Simulation summary

Crystal, Space group, Case, Functional, Remark, Formation energy [eV]
Pt4Sn, C2/c, "neutral Pt(Sn), 30-atom supercell, Pt-rich conditions", PET-OMAD-S (machine-learned potential), doubtful: it relaxed to a cell whose proportions differ from the given one's by over 8%, 0.76
F6GaNb, P312, "neutral O(i), 24-site supercell, all Δμ = 0 relative to the elemental phases", HSE06, doubtful: it includes the strain energy of another functional's geometry, -2.32
BaCo4P4Y, P4/mmm, "neutral N(i), 40-site supercell, all Δμ = 0 relative to the elemental phases", HSE06, doubtful: it includes the strain energy of another functional's geometry, -2.33
Ge4HfN8Si, R3m, "neutral V(Ge) (4-fold site), 28-site supercell, all Δμ = 0 relative to the elemental phases", PET-OMat-S (machine-learned potential), -, 7.71
CuPt2Zn, P4/mmm, "neutral Zn(Pt), 32-site supercell, all Δμ = 0 relative to the elemental phases", HSE06, doubtful: it includes the strain energy of another functional's geometry, -0.21
AlMn6V5, Immm, "neutral Vac(V) (site 1 of 3), 24-site supercell, all Δμ = 0 relative to the elemental phases", PBEsol, doubtful, 4.02
BiNb2Pd9, P4/mmm, "neutral V(Pd) (site 1 of 4), 24-site supercell, all Δμ = 0 relative to the elemental phases", r²SCAN, -, 0.58
As4GaIn5Sb2, Pmm2, "neutral V(In) (site 4 of 5), 24-site supercell, all Δμ = 0 relative to the elemental phases", r²SCAN, -, 2.78
Mg3Pt12Sc, P4/mmm, "neutral Mg(Pt) (site 3 of 5), 32-site supercell, all Δμ = 0 relative to the elemental phases", r²SCAN, -, -0.70
NbVW, Imma, "neutral Vac(W), 36-site supercell, all Δμ = 0 relative to the elemental phases", SevenNet-l3i5 (machine-learned potential), -, 2.54
AgGe4La2Pt3, P-4m2, "neutral Ge(Pt) (5-fold site), 30-site supercell, all Δμ = 0 relative to the elemental phases", HSE06, doubtful: it includes the strain energy of another functional's geometry, 1.84
Al3InN7Sc3, Cm, "neutral V(Al) (site 3 of 3), 42-site supercell, all Δμ = 0 relative to the elemental phases", SevenNet-l3i5+D3(BJ) (machine-learned potential), -, 5.75
BaCu2GeS4, P3121, "neutral H interstitial, 24-atom cell, from the pure elements", r²SCAN, -, 1.06
Ba3CaF8, I4/mmm, "neutral F vacancy, 24-atom cell, from the pure elements", SevenNet-0 (machine-learned potential), -, 5.09
Ru3Te8, R-3, "neutral V(Ru), 33-atom supercell, Ru-rich conditions", vdW-DF2, doubtful: it includes the strain energy of another functional's geometry, 0.93
Sn3Si4C3, P1, "neutral O interstitial, 30-atom cell, from the pure elements", PBEsol+D3(BJ), doubtful: it includes the strain energy of another functional's geometry, -3.06
Co6Cu5Ru, Pm, "neutral V(Cu) (next to 5 Co and 7 Cu), 48-site supercell, all Δμ = 0 relative to the elemental phases", r²SCAN, -, 1.23
CoRuSi2Sr2, P-4m2, "neutral V(Sr), 24-site supercell, all Δμ = 0 relative to the elemental phases", OFR2, doubtful: it includes the strain energy of another functional's geometry, 2.37
Mg8YZn4, C2/m, "neutral V(Mg) (site 2 of 4), 52-site supercell, all Δμ = 0 relative to the elemental phases", LDA, doubtful: it includes the strain energy of another functional's geometry, 1.49
LiNb3O8, P1, "neutral Nb vacancy (site 3 of 3), 36-atom cell, from the pure elements", PBEsol, -, 12.99
Ba5InAl5, P-6m2, "neutral C interstitial, 33-atom cell, from the pure elements", PBEsol, -, 1.55
CrO5P, Cc, "neutral V(P), 28-site supercell, all Δμ = 0 relative to the elemental phases", r²SCAN, doubtful, 11.12
ordered WSe0.5Te1.5, P-3m1, "neutral Te(i), 48-site supercell, all Δμ = 0 relative to the elemental phases", r²SCAN+rVV10, "doubtful: the cells may differ in a second way, such as a distortion that only some of them made, so their differences needn't come from the stated change", 2.49
Au2MnNb, P4/mmm, "neutral B(i), 32-site supercell, all Δμ = 0 relative to the elemental phases", BEEF-vdW, doubtful: it includes the strain energy of another functional's geometry, 1.55
CaMgGe, P4/nmm, "neutral Ge interstitial, 48-atom cell, from the pure elements", MS0, doubtful: it includes the strain energy of another functional's geometry, 1.65
Ge2Si3C3, Amm2, "neutral C vacancy (site 2 of 2), 32-atom cell, from the pure elements", vdW-DF-cx, doubtful: it includes the strain energy of another functional's geometry, 0.94
ordered Mg0.25Cd0.5Hg0.25S, Pm, "neutral H(i), 32-site supercell, all Δμ = 0 relative to the elemental phases", HSE06, doubtful: it includes the strain energy of another functional's geometry, 1.72
Mg7Sc, Fm-3m, "neutral V(Sc), 64-atom supercell, Sc-rich conditions", LDA, doubtful: it includes the strain energy of another functional's geometry, 1.05
Pd5Au2Cu, Pbam, "neutral Cu vacancy, 32-atom cell, from the pure elements", r²SCAN, -, 1.27
ordered In0.4Al0.6As0.6Sb0.4, Imm2, "neutral Sb(Al) (site 3 of 3), 50-site supercell, all Δμ = 0 relative to the elemental phases", HSE06, doubtful: it includes the strain energy of another functional's geometry, 2.40
ordered Ba0.5Sr0.5ZnSn, P-3m1, "neutral Zn(Sn), 24-site supercell, all Δμ = 0 relative to the elemental phases", LDA, doubtful: it includes the strain energy of another functional's geometry, 2.06
Co4CuTi3, R-3m, "neutral V(Co) (next to 6 Co, 1 Cu and 7 Ti), 32-site supercell, all Δμ = 0 relative to the elemental phases", PET-OMat-S (machine-learned potential), -, 1.38